Calculated properties

| compound | symmetry | case | method | strain normal to the (0001) plane [%] |
|---|---|---|---|---|
| CrTiSi₃C₅ | P3m1 | (0001) plane strained biaxially by -0.5% | r2SCAN | 0.246 |
| LaAuGa₂ | R3̄m | (0001) plane strained biaxially by -3% | r2SCAN | 3.491 |
| ScInAl₂N₄ | R3̄m | (0001) plane strained biaxially by -1.2% | r2SCAN | 0.420 |
| NiMoO₃ | R3̄ | (0001) plane strained biaxially by +1% | r2SCAN | -0.922 |
| Y₂Ni₂Te | P6̄m2 | (0001) plane strained biaxially by -2% | r2SCAN | 1.637 |
| PtPd₂ | P3̄m1 | (0001) plane strained biaxially by +1% | r2SCAN | -1.040 |
| Cr3N | P6322 | -4.5% biaxial strain in the (0001) plane | r2SCAN | 4.535 |
| In₂GaAsSb₂ | P3m1 | (0001) plane strained biaxially by +0.75% | r2SCAN | -0.399 |
| HfZr2S2Se4 | P3m1 | -0.75% biaxial strain in the (0001) plane | r2SCAN+D3(BJ) | 0.332 |
| Hf3S2SeTe3 | R3 | -1% biaxial strain in the (0001) plane | r2SCAN+D3(BJ) | 0.487 |
| TaS2 | R-3m | -1.6% biaxial strain in the (0001) plane | r2SCAN+D3(BJ) | 0.606 |
| In₄NP₃ | R3m | (0001) plane strained biaxially by +1% | r2SCAN | -0.596 |
| In₂AlN₃ | P3m1 | (0001) plane strained biaxially by -1% | r2SCAN | 0.549 |
| ordered Ga₀.₅Al₀.₅As | P3m1 | (0001) plane strained biaxially by +1% | r2SCAN | -0.374 |
| Fe₂Co | P3̄m1 | (0001) plane strained biaxially by -1.5% | r2SCAN | 0.880 |
| Hf₂Zr₂S₃Se₅ | P3m1 | (0001) plane strained biaxially by +1.5% | r2SCAN+D3(BJ) | -0.701 |